elementary step cyclo[CH2CH2CH2CHCHCH]* → 1,3-CHD* + H* over Mo(111), chd: 1,3-cyclohexadiene; r2SCAN+rVV10//rev-vdW-DF2 (remark: the same calculation in rev-vdW-DF2 missed its lab check); reaction barrier measured from the adsorbed reactant: 0.23 eV
reaction Si(CH3)3(OC(CF3)(CHC(CF3)(O)))* → hfac* + Si(CH3)3* on Ir(111), hfac: hexafluoroacetylacetonate; harmonic transition-state theory on rev-vdW-DF2 (remark: this method missed its lab check on barriers); base-10 logarithm of the forward reaction rate constant in s⁻¹ at 200 °C: 0.3; base-10 logarithm of the forward reaction rate constant in s⁻¹ at 300 °C: 2.5; base-10 logarithm of the forward reaction rate constant in s⁻¹ at 400 °C: 4.0; log₁₀(k_−1/s⁻¹), reverse step, per site with θ = 1 for each reacting adsorbate, T = 300 °C: 1.9; log10 of the probability of reaction per surface impingement from the gas at 300 °C: -0.5
one Co atom on free-standing monolayer h-BN with a four-atom hole (one B and its three neighbours); HSE06+rVV10 on r2SCAN+rVV10 geometries (remark: the same calculation in r2SCAN+rVV10 missed its lab check); maximum binding energy over all sites, relative to the free atom (positive = bound): 2.24 eV; relative energy of the deepest site (zero: adatom on pristine sheet): -1.98 eV
(111) face of TiN with a full O adlayer, one-third H-capped, occupying the positions of the missing next N layer, O atom (bonded to O, and to Ti of the surface; accepting an H bond from O; one of 2 alike) of intact adsorbed O3, at a coverage of 1.08/nm²; RPBE ΔSCF on r2SCAN+rVV10 geometries (remark: its lab check passed, but had no case like this; an idealized termination; at best metastable, as a reacted form is lower; a bond of the surface opens); O 1s BE (vs. E_F, one-point calibration to experiment): 531.23 eV
P21/c HfO2 with 6.25% of the cations replaced by Sn, film constrained in plane to the (001) net of the polar phase, biaxially strained by -2%, own lowest-energy orientation, alloy modeled by one Hf30Sn2O64 SQS; r2SCAN+rVV10; angle between the a and c axes of the monoclinic cell (β): 97.9 °; unit-cell volume per cation site: 33.31 Å3; average in-plane stress (positive = tensile, negative = compressive): -9.7 GPa
splitting of the SiH(OH)-Si bond by HF at a (100)-type edge atom of a water-solvated ten-atom silicon cage with dangling bonds saturated by hydrogen, explicit solvation by 3 further H2O, 1 mol dm⁻³ etchant, by an associative mechanism; ωB97M-V/SMD//B3LYP-D4 (remark: this method missed its lab check); gas-phase ΔE_el part of the activation Gibbs energy at 25 °C: 48.2 kJ mol⁻¹; implicit solvation contribution to the free energy barrier at 25 °C: -39.4 kJ mol⁻¹; ΔZPE term of the free-energy barrier ΔG‡ at 25 °C: 6.5 kJ mol⁻¹; thermal enthalpy part of the Gibbs energy barrier at 25 °C: 0.9 kJ mol⁻¹; entropy correction (-TΔS) to the Gibbs activation energy at 25 °C: 50.4 kJ mol⁻¹
wurtzite Al0.75Sc0.25N doped with 16.7% Y on the cation sites, (0001)-oriented film at +3% biaxial strain, single Al28Sc12Y8N48 special quasirandom structure; r2SCAN+rVV10 (remark: not checked against measurements); cell length a: 3.452 angstrom; c: 4.848 angstrom
hexagonal tantalum mononitride [P-6m2]; r2SCAN meta-GGA (remark: not checked against measurements); area-normalized bulk ballistic conductance G_bal/A along [2-1-10] at 300 K: 0.0358 ×10¹⁵ S/m²
sublimation Cu2(iPr-guan)2(s) → Cu2(iPr-guan)2(g), crystalline molecular solid of C2221 symmetry, 2 formula units per primitive unit cell; rev-vdW-DF2 (remark: this method missed its lab check on differences between like compounds); ZPE(gas) − ZPE(crystal): -2.6 kJ mol⁻¹
monoclinic Ni3ZnB2 [C2/m], crystal structure from r²SCAN, cell edges b, c, a in order of increasing length; LAK; ρ_0λ from the directionally averaged conductivity in the constant-mean-free-path approximation: 14.8 ×10⁻¹⁶ Ω m²
vapor-phase oxidative addition (OA) step IrH(CO)3 + NH3 → IrH2(NH2)(CO)3; ωB97X-D3(BJ); N···H distance for the cleaved bond in the product: 2.59 angstrom; Mayer bond index for the cleaved N-H bond in the product: 0.03; newly formed Ir–N bond distance in the product: 2.09 angstrom; MBO of the newly formed Ir–N bond in the product: 0.78; newly formed Ir–H bond distance in the product: 1.61 angstrom; MBO of the newly formed Ir–H bond in the product: 0.82
rutile TiO2 [P42/mnm], interstitial H next to interstitial H, charge +1, spin 1/2, about C1 symmetry, nucleus: O with 3 Ti at 1.85 to 2.04 Å, 2.04 Å from the atom with the most spin; DD-PBE0 on HSE06 geometries (remark: this charge is never the stable one); isotropic part of the ¹⁷O hyperfine tensor: 5.18 MHz; electron–nuclear dipolar coupling constant T for ¹⁷O (A∥ = A_iso + 2T): -2.66 MHz; net spin within the atom's Voronoi cell: 0.013 electrons
amorphous HfO2 surface bearing 6.7 OH groups per nm², reaction O-H* + Ru(EtCp)2 → O-Ru(EtCp)* + EtCpH (Ru(EtCp)2 = bis(ethylcyclopentadienyl)ruthenium) at a full inhibitor layer of acetic acid (bound by AcOH + OH* → C2H3O2* + H2O; 6.7 per nm²), less one molecule per cell,, 10 Pa gas pressure, 1.19 nm² cell; transition-state theory on HSE06-D3(BJ)//r2SCAN+rVV10 (remark: not checked against measurements; a surface atom is drawn up, over an unknown barrier; an unconfirmed saddle; one patch of a glass that a learned potential made; other bonds change too; with estimated vibrations); log10(k_−1/s⁻¹) for the reverse step at 250 °C: 8.4
gas-phase ion-pair formation e⁻ + HfF(NMe2) → Hf(NMe2)⁺ + F⁻ + e⁻; PBE0-D3(BJ)//ωB97X-D3(BJ) (remark: not checked against measurements); thermochemical onset at 0 K: 9.37 eV
amorphous oxide of In and Ga in the atomic ratio 3:1, In atom (with a share of the trapped electrons; neighbours O at 2.11, 2.20, 2.24 and 2.31 Å; nearest metal In at 2.71 Å; 4.65 Å from the defect) at an O vacancy holding one H (charge -1; as H on metal; the missing O was bonded to 2 In and 2 Ga; nearest metals Ga at 2.0 Å, In at 2.2 Å, In at 2.4 Å, Ga at 2.5 Å and Ga at 3.3 Å); r2SCAN ΔSCF (remark: not checked against measurements; a learned potential made the glass; it may ionize in a larger cell; metals trap two of the electrons, and in HSE06 such forms are almost never as stable as charge +1; includes a lasting rearrangement of the glass; without the cell's charged background, about 0.2 eV higher per unit of positive charge); In 3d XPS binding energy shift vs. the mean over In atoms in the defect-free film: -0.79 eV
wurtzite gallium(III) nitride, N-site As (AsN), charge +1, spin 1/2, about C1 symmetry, nucleus: Ga with 3 N at 1.91 to 1.93 Å and 1 As at 2.31 Å, 2.31 Å from the atom with the most spin; HSE06 hybrid DFT (remark: the isotropic part lacks core polarization); ⁶⁹Ga principal hyperfine coupling constant (smallest in magnitude): -35.8 MHz; ⁶⁹Ga principal hyperfine coupling constant (second largest in magnitude): -79.9 MHz; largest-magnitude principal value of the ⁶⁹Ga hyperfine tensor: -81.3 MHz